Calculated properties

According to DFT (PBE), cubic perovskite SrCoO3 (under biaxial strain of -1.6% in the (001) plane) has a density of 5.803 g/cm³, a mean distance to the nearest neighbour of 2.056 Å, a shortest distance from Sr to its first shell of neighbours of 2.666 Å, a longest distance from Sr to its first shell of neighbours of 2.718 Å and a strain normal to the (001) plane of 2.205 %. When unstrained SrCoO3 (perovskite, Pm-3m) is measured, the density is 5.605 g/cm³ (from unit-cell volume).

According to rev-vdW-DF2, ordered MnSe0.5Te0.5 (P-6m2, hexagonal) (under biaxial strain of +1.6% in the (0001) plane) has a net magnetic moment of 0.00 μB per atom.

According to r²SCAN+rVV10, HfZrTiO6 (P3m1) (remark: doubtful: it includes the strain energy of another functional's geometry) has a formation energy of -3.60 eV per atom.

At the r²SCAN+rVV10 level, TiHf2CN2 (P-3m1, trigonal) (remark: doubtful: it includes the strain energy of another functional's geometry) shows a formation energy of -1.77 eV per atom.

At the PBE0@PBE level, ordered W0.5Mo0.5O3 (Cmm2, orthorhombic) (relaxed from Cmm2 form 1) shows a calculated band gap of 3.33 eV.

According to DFT (PBE), In4NPAs2 (Pm, monoclinic) has a shortest distance from In to its first shell of neighbours of 2.209 Å and a longest distance from In to its first shell of neighbours of 2.647 Å.

According to DFT (PBEsol), a 2D sheet of MoW2Se6 (remark: without LO-TO splitting) has a highest zone-center phonon frequency of 338 cm⁻¹.

According to DFT (PBEsol), Hf2ZrTaN4 (Cmmm, orthorhombic) has a formation energy of -1.70 eV per atom.

According to MACE-MPA-0+D3(BJ) (machine-learned potential), ScTaO4 (Cmc21, orthorhombic) has a formation energy of -3.28 eV per atom.

According to PET-OMat-S (machine-learned potential), NbPdSi2 (Pmma) has a lowest optical phonon at the zone centre (negative if imaginary) of 74.96 cm⁻¹.

At the DFT (PBEsol) level, Na3LiS4 (P3m1) (-1% biaxial strain in the (0001) plane) shows a lattice constant a of 4.301 Å, a lattice constant c of 19.99 Å, a density of 2.117 g/cm³, a mean distance to the nearest neighbour of 2.474 Å, a shortest distance from Na to its first shell of neighbours of 2.709 Å and a longest distance from Na to its first shell of neighbours of 2.890 Å.

At the optB88-vdW level, ZrWGe4 (P2, monoclinic) ((001) biaxial strain, ε∥ = +1.5%, ε⊥ = 0) shows a density of states within about 0.4 eV of the Fermi level of 0.374 states/eV per atom.